r²SCAN on HSE06 geometries run on alpha-quartz SiO2 in P3221, B on Si's site next to C on O's site, charge 0, spin 1/2, about C1 symmetry, nucleus: O with 1 B at 1.36 Å and 1 Si at 1.62 Å, 2.55 Å from the atom with the most spin (remark: in a test radical the isotropic part was over 25% off the all-electron value) finished: ¹⁷O Fermi contact term = -8.79 MHz, anisotropic ¹⁷O hyperfine coupling constant b (A∥ = a + 2b) = -3.79 MHz
PBEsol on HSE06 geometries run on monoclinic hafnium dioxide, S atom occupying an O lattice site, charge +1, spin 1/2, on the O site with 3 Hf at a mean 2.08 Å, about C1 symmetry, nucleus: O with 3 Hf at 2.06 to 2.15 Å, 3.0 Å from the atom with the most spin (remark: this charge is never the stable one) finished: ¹⁷O Fermi contact term = -5.11 MHz, anisotropic ¹⁷O hyperfine coupling constant b (A∥ = a + 2b) = -4.38 MHz, e²qQ/h for ¹⁷O = 1.59 MHz, Voronoi atomic spin population ρ = 0.031 electrons